Simulation summary

According to DFT-r2SCAN, tetragonal YRhSbO (space group P4/nmm, no. 129) has a plasma frequency ωp of 3.17 eV, a vF,rms of 4.18 ×10⁵ m/s, a ρλ of 22.5 ×10⁻¹⁶ Ω m², a smallest principal plasma frequency of 0.65 eV, a largest intraband plasma frequency of 3.85 eV and a ρ × λ (best axis) of 15.3 ×10⁻¹⁶ Ω m².

According to DFT-r2SCAN, RhPt2Ga2 (space group P-3m1) has a plasma frequency ωp of 5.12 eV, a vF,rms of 8.85 ×10⁵ m/s, a ρλ of 19.3 ×10⁻¹⁶ Ω m², a smallest principal plasma frequency of 4.21 eV, a largest intraband plasma frequency of 5.52 eV and a ρ × λ (best axis) of 17.4 ×10⁻¹⁶ Ω m².